Calculated properties

According to r2SCAN, ordered Hf0.5Ti0.5Zr2Ga2 (space group P4/m) has a mass density of 7.457 g/cm³, a nearest-neighbor distance averaged over all atoms of 2.679 Å, a lattice parameter along the a axis of 7.156 Å, a c of 3.784 Å, an avg. distance from Hf to its 4 NNs of 2.833 Å and an avg. distance from Ti to its 4 NNs of 2.830 Å.
According to r2SCAN, Ba4Zn3F14 (space group P-62m) has a mass density of 5.207 g/cm³, a nearest-neighbor distance averaged over all atoms of 2.189 Å, a lattice parameter along the a axis of 7.078 Å, a c of 7.435 Å and an avg. distance from Ba to its 9 NNs of 2.721 Å.
At the r2SCAN level, Ta3NbPt5 (space group Imm2) shows a mass density of 18.23 g/cm³, a nearest-neighbor distance averaged over all atoms of 2.780 Å, a lattice parameter along the a axis of 3.854 Å, a unit-cell parameter b of 8.749 Å, a c of 8.707 Å and an avg. distance from Ta to its 12 NNs of 2.861 Å.
According to PBEsol, In10N2AsP5Sb2 (space group Pm) has a mass density of 5.442 g/cm³, a nearest-neighbor distance averaged over all atoms of 2.460 Å, a lattice parameter along the a axis of 7.140 Å, a unit-cell parameter b of 4.107 Å, a c of 17.33 Å and a conventional unit cell angle β of 97.94 °.